Calculated properties

monoclinic SnPbSSe [Pm], -3% isotropic strain within the (001) plane; B3PW91; calculated bandgap energy 1.09 eV